| Crystal | Space group | Case | Method | Remark | Result |
|---|---|---|---|---|---|
| Ge7Si | R3 | - | DFT-PBEsol | - | D(E) averaged from about 0.4 eV below to about 0.4 eV above E_F 0.195 states/eV per atom |
| Al6Tl6Mg17 | C2, monoclinic | neutral Mg vacancy (VMg) (site 7 of 9), 29 atoms/cell | DFT (LDA) | doubtful | D(E) averaged from about 0.4 eV below to about 0.4 eV above E_F 0.364 states/eV per atom |
| ordered FeSe0.5Te0.5 | P-6m2, hexagonal | - | DFT (LDA) | - | D(E) averaged from about 0.4 eV below to about 0.4 eV above E_F 1.075 states/eV per atom; spin polarization near the Fermi level -50.01 %; largest on-site spin moment 2.463 Bohr magnetons |
| CsCl-type RuSi | - | P dopant on a Si site (PSi), sublattice concentration 1/16 | rSCAN | - | D(E) averaged from about 0.4 eV below to about 0.4 eV above E_F 0.168 states/eV per atom |
| ordered TaSi0.5Ge0.5 | Pmm2, orthorhombic | - | r²SCAN+SOC | - | D(E) averaged from about 0.4 eV below to about 0.4 eV above E_F 0.346 states/eV per atom |
| CoAg3 | Pm-3m | - | DFT-PBE | not the ground state; doubtful | D(E) averaged from about 0.4 eV below to about 0.4 eV above E_F 0.904 states/eV per atom |
| skutterudite Os4LaP12 | - | Sb dopant on a P site (SbP), sublattice concentration 1/24 | TPSS | doubtful | D(E) averaged from about 0.4 eV below to about 0.4 eV above E_F 0.223 states/eV per atom |
| LaB5C | P4mm | - | DFT-r2SCAN | - | D(E) averaged from about 0.4 eV below to about 0.4 eV above E_F 0.229 states/eV per atom |
| perovskite-type Rh3LaB | - | P dopant on a B site (PB), sublattice concentration 1/8 | r²SCAN+SOC | doubtful | D(E) averaged from about 0.4 eV below to about 0.4 eV above E_F 0.450 states/eV per atom |
| CoPtSi2 | Pmc21 | - | DFT-PBE | - | D(E) averaged from about 0.4 eV below to about 0.4 eV above E_F 0.262 states/eV per atom; shear modulus (VRH average) 94.92 GPa; Hill-averaged Young's modulus 243.5 GPa; Poisson's ratio (Voigt–Reuss–Hill average) 0.283 |
| Ta3HfC4 | Pm-3m, cubic | N dopant on a C site (NC) (next to 6 Ta), sublattice concentration 1/16 | DFT (LDA) | - | D(E) averaged from about 0.4 eV below to about 0.4 eV above E_F 0.302 states/eV per atom |
| W7Mo | P-4m2 | neutral W-on-Mo antisite, 32-atom cell | DFT-r2SCAN | - | D(E) averaged from about 0.4 eV below to about 0.4 eV above E_F 0.393 states/eV per atom |